First-principles data

compound & symmetry & method & result \\
\hline
Nb6Ta5Ti & Immm & r²SCAN & density 11.63 g/cm³; mean distance to the nearest neighbour 2.848 Å; lattice constant a 4.653 Å; lattice constant b 6.604 Å; lattice constant c 14.03 Å; mean distance from Ta to its 8 nearest neighbours 2.855 Å \\
Lu4SO7 & Cm & HSE06 & density 8.652 g/cm³; mean distance to the nearest neighbour 1.983 Å; lattice constant a 13.73 Å; lattice constant b 3.673 Å; lattice constant c 7.330 Å; β of the conventional cell 118.8 ° \\